Task: estimate the r2SCAN+D3(BJ) result for Zn6Te5S in Cm (-1% biaxial strain in the (001) plane).
Answer: computed band gap 1.4 eV

Q: What does LAK give for Ba2ZnGa in P4/mmm?
A: The volume is 36 Å^3/atom.